Simulation summary

Al3 In1 P2 Sb2 (space group R3m), biaxially strained by +1% in the (0001) plane
functional: PET-OMat-S (machine-learned potential)
volume: 27.1 Å³ per atom

Si3 Sn1 (space group P$\bar{4}$m2)
functional: DFT (PBEsol)
volume: 23.2 Å³ per atom

Au1 Cu1 Ge2 Lu2 (space group P3m1), cell parameters taken from Y$_2$AuCuGe$_2$
functional: DFT (r2SCAN)
remark: doubtful
Drude plasma energy (along c): 1.285 eV
resistivity times mean free path, ρλ (along c): 108.7 10⁻¹⁶ Ω m²

As1 Ba1 Lu1 O6 Sr1 (space group F$\bar{4}$3m)
functional: DFT (PBEsol)
remark: doubtful: the cell and its end members may not have kept one structure
energy of mixing from Ba2LuAsO6 and Sr2LuAsO6 in the Fm-3m structure: 4.236 meV/atom

K1 Nb1 S3 (space group R$\bar{3}$)
functional: r2SCAN+D3(BJ)
static dielectric constant: 12.5

In3Ga2As4Bi (space group R3m)
functional: DFT (PBEsol)
elastic constant C33: 96.87 GPa
elastic constant C44: 17.70 GPa
Poisson's ratio (Hill average): 0.320
longitudinal speed of sound in a polycrystal: 3.701 km/s
transverse speed of sound in a polycrystal: 1.904 km/s
elastic Debye temperature: 209.9 K

La3 O1 Sc1 (space group Pm$\bar{3}$m)
functional: SevenNet-l3i5 (machine-learned potential)
bulk modulus: 62 GPa

S1 Sn7 Te6 (space group R$\bar{3}$m)
functional: r2SCANh
calculated smallest direct gap: 0.281 eV